Simulation summary

wolframite-type magnesium wolframate (P2/c), substitutional selenium on the oxygen site (next to 1 W), 1 in 16 by r2SCAN+rVV10 → theoretical largest energy gap near the Fermi level 2.261 eV, theoretical HOMO-LUMO gap 2.261 eV [experiment: undoped MgWO4 (wolframite, P2/c): band gap = 4.06 eV (direct, optical absorption)]
ScCo$_4$Sb$_2$ (P4$_2$/mnm), (100) surface plane, 3.6 Å film by HSEsol → electronic DOS in a window of about ±0.2 eV centered on the Fermi energy 0.327 states/eV per atom, spin polarization near the Fermi level -34.64 %, maximum local spin moment 2.112 Bohr magnetons
RuRhCoAl3 (P4mm), Ge substituting for Al (next to 4 Rh and 4 Ru), 1 in 12 by OFR2 (remark: doubtful: it includes the strain energy of another functional's geometry) → energy of substitution 0.98 eV
MgHfBi (I4/mmm) by HISS → electronic DOS in a window of about ±0.4 eV centered on the Fermi energy 0.367 states/eV per atom, Voigt–Reuss–Hill shear modulus 34.56 GPa, modulus of elasticity (Hill average) 88.71 GPa, stiffness matrix element C11 102.2 GPa, stiffness matrix element C12 53.61 GPa, stiffness matrix element C13 43.74 GPa
SrTl$_2$O$_2$ (R$\bar{3}$m), 2D form, 1 layer by HSE06+D3 → mean nearest-neighbour distance 2.546 angstrom, thickness between the outermost atoms 5.950 angstrom, lattice constant a 3.590 angstrom
Pt$_2$Ni (I4$_1$/amd) by vdW-DF-C09 → electronic DOS in a window of about ±0.4 eV centered on the Fermi energy 1.513 states/eV per atom, spin polarization near the Fermi level -32.40 %, maximum local spin moment 0.724 Bohr magnetons
SnSe$_5$ (C2/m), 2D form, 1 layer by r2SCAN+D3(BJ) → CBM depth below vacuum 5.11 eV
PtV$_2$Te$_6$, neutral tellurium vacancy defect (next to 1 Pt and 2 V) in a sheet, 27-atom cell, from the pure elements by HSE06 (remark: doubtful: it includes the strain energy of another functional's geometry) → energy of formation 1.08 eV
TiIr$_8$ (I4/mmm), (110) surface plane, 17.2 Å film by PET-OMat-S (machine-learned potential) → surface formation energy 2.59 J/m2
Zn2GeSi2O8 (P-1), neutral O vacancy (site 4 of 4), 26-atom cell, from the pure elements by r²SCAN → energy of formation 4.02 eV
CoAl$_6$Ge$_2$ (P$\bar{6}$2m) by PET-OMat-S (machine-learned potential) → stiffness matrix element C44 22.55 GPa, polycrystalline Poisson's ratio ν (Hill average) 0.392, polycrystalline P-wave velocity 4.907 km s⁻¹, polycrystalline transverse sound velocity 2.069 km s⁻¹, Θ$_D$ (elastic) 275.6 K
ScHf3N2 (P-3m1), neutral O interstitial, 36-atom cell by r²SCAN → greatest distance moved by any host atom 0.095 angstrom
Cd$_3$Hg$_3$S$_5$Se (P1), substitutional indium on the mercury site (site 1 of 3), 1 in 9 by GGA-PBEsol → energy of substitution -0.52 eV
ditantalum silicide (Pnma), substitutional cobalt on the tantalum site (10-fold site), 1 in 16 by r²SCAN → lattice constant a 6.720 angstrom, unit-cell parameter b 3.474 angstrom, unit-cell edge length c 8.195 angstrom, average nearest-neighbor distance at the 10-coordinate dopant site 2.733 angstrom, ΔV$_{atom}$/V$_{atom}$ -1.753 %
TlCoBiCl$_6$ (P312), (11$\bar{2}$0) surface plane, 13.4 Å film by HSE06 → mean nearest-neighbour distance 2.497 angstrom, film thickness t from the outermost nuclear positions 12.77 angstrom, minimum distance between any two atoms 2.227 angstrom
Ta$_3$Mn$_3$Co$_3$AlGa$_2$ (Imm2) by GGA-PBEsol → formation energy from the elements -0.35 eV atom⁻¹